{"compound": "Cu2ZnO3", "space_group": "Pmmn", "method": "r2SCAN", "Néel point [K]": 160, "molecular-field ordering temperature [K]": 397, "Weiss temperature [K]": -238, "energy width of the spin-wave spectrum [meV]": 329, "largest spin-wave velocity [km/s]": 150, "slowest spin-wave velocity v_sw [km/s]": 29}
{"compound": "K3RuBr6", "space_group": "P21/c", "method": "r²SCAN+rVV10", "Néel point [K]": 2.4, "molecular-field ordering temperature [K]": 3.8, "Weiss temperature [K]": -0.78, "energy width of the spin-wave spectrum [meV]": 2.6, "largest spin-wave velocity [km/s]": 1.5, "slowest spin-wave velocity v_sw [km/s]": 0.60}
{"compound": "AgCdF4", "space_group": "I4/mcm", "method": "r2SCAN", "Néel point [K]": 15, "molecular-field ordering temperature [K]": 20, "Weiss temperature [K]": -13, "energy width of the spin-wave spectrum [meV]": 12, "largest spin-wave velocity [km/s]": 7.1, "slowest spin-wave velocity v_sw [km/s]": 3.9}
{"compound": "GaPaV2O8", "space_group": "Cmmm", "method": "r2SCAN", "Néel point [K]": 16, "molecular-field ordering temperature [K]": 157, "Weiss temperature [K]": -136, "energy width of the spin-wave spectrum [meV]": 41, "largest spin-wave velocity [km/s]": 17, "slowest spin-wave velocity v_sw [km/s]": 7.3}
{"compound": "SrCu3Zr4O12", "space_group": "Im-3", "method": "r²SCAN+U", "Néel point [K]": 11, "molecular-field ordering temperature [K]": 14, "Weiss temperature [K]": -6.4, "energy width of the spin-wave spectrum [meV]": 11, "largest spin-wave velocity [km/s]": 3.2}
{"compound": "Ba2CuUO6", "space_group": "I4/mmm", "method": "r²SCAN+U", "Néel point [K]": 3.8, "molecular-field ordering temperature [K]": 6.8, "Weiss temperature [K]": 2.7, "energy width of the spin-wave spectrum [meV]": 6.0, "largest spin-wave velocity [km/s]": 1.6}
{"compound": "CrSnVO6", "space_group": "P42nm", "method": "r²SCAN+U", "Néel point [K]": 27, "molecular-field ordering temperature [K]": 35, "Weiss temperature [K]": 23, "energy width of the spin-wave spectrum [meV]": 8.6, "largest spin-wave velocity [km/s]": 1.2}
{"compound": "CsAgCo2Cl8", "space_group": "P1", "method": "r²SCAN+U+rVV10", "Néel point [K]": 34, "molecular-field ordering temperature [K]": 58, "Weiss temperature [K]": -69, "energy width of the spin-wave spectrum [meV]": 8.5, "largest spin-wave velocity [km/s]": 6.8, "slowest spin-wave velocity v_sw [km/s]": 1.4}